First-principles data

| compound | symmetry | method | result | measured |
|---|---|---|---|---|
| Mo12 Pt1 S24 | P3m1 | HSE06+D3 | density 5.66 g/cm³; energy above competing phases 48 meV/atom | - |
| H1 N5 Zr4 | Cm | DFT (PBEsol) | density 6.22 g/cm³; energy above competing phases 55 meV/atom; states at Fermi level 0.25 per eV per atom | - |
| AlPS | Pnma | r2SCAN meta-GGA | density 2.32 g/cm³; energy above competing phases 118 meV/atom; cohesive energy 4.05 eV/atom | - |
| Fe2OsIr | Fm-3m | r2SCAN meta-GGA | density 15.53 g/cm³; energy above competing phases 108 meV/atom; cohesive energy 6.14 eV/atom; states at Fermi level 0.46 per eV per atom | - |
| Ag1 Pd6 Pt1 S8 | P-4 | OFR2 | density 7.11 g/cm³; states at Fermi level 0.29 per eV per atom | - |
| Ag1 O4 Rb2 Ta1 | P4/mmm | r2SCAN meta-GGA | density 6.58 g/cm³; energy above competing phases 29 meV/atom; cohesive energy 5.04 eV/atom | - |
| ZnO | P42/mnm | r2SCAN meta-GGA | density 5.47 g/cm³; energy above competing phases 33 meV/atom; cohesive energy 3.76 eV/atom | ZnO (P63mc): cohesive energy 3.78 eV per atom (printed per chemical bond, four bonds per atom pair); ZnO (zincite, P63mc): density 5.6 g/cm³ (synthetic) |
| B2 In1 Ta8 Te8 | Cm | r2SCAN meta-GGA | density 8.70 g/cm³; energy above competing phases 4 meV/atom; cohesive energy 5.59 eV/atom; states at Fermi level 0.40 per eV per atom | - |
| red copper oxide | Cmme | r2SCAN+U+rVV10 | density 6.12 g/cm³; energy above competing phases 31 meV/atom | Cu2O (cuprite, Pn-3m): density 6.1 g/cm³ (specific gravity) |
| Ba1 Ir2 P2 | P3_221 | r2SCAN meta-GGA | density 9.90 g/cm³; energy above competing phases 25 meV/atom; cohesive energy 5.60 eV/atom | - |
| Zn2V3O8 | P4332 | r2SCAN+U+rVV10 | density 4.81 g/cm³; energy above competing phases 7 meV/atom | - |
| Be1 Hg3 Se5 Zn1 | P1 | r2SCAN+rVV10 | density 7.22 g/cm³; energy above competing phases 31 meV/atom; cohesive energy 2.61 eV/atom | - |
| Hf2ZnGeSb2 | P-4m2 | r2SCAN meta-GGA | density 9.73 g/cm³; energy above competing phases 144 meV/atom; cohesive energy 4.21 eV/atom; states at Fermi level 0.65 per eV per atom | - |
| Ga2 In1 Os1 | P-42_1m | r2SCAN+rVV10 | density 9.58 g/cm³; energy above competing phases -2 meV/atom; cohesive energy 4.53 eV/atom | - |
| Hf5 In1 La3 S10 Se3 | Fmm2 | r2SCAN meta-GGA | density 6.15 g/cm³; energy above competing phases 14 meV/atom; cohesive energy 5.69 eV/atom; states at Fermi level 0.28 per eV per atom | - |
| Pt4 Sn5 | P6_3/mmc | r2SCAN meta-GGA | density 12.04 g/cm³; energy above competing phases 16 meV/atom; cohesive energy 4.87 eV/atom; states at Fermi level 0.31 per eV per atom | - |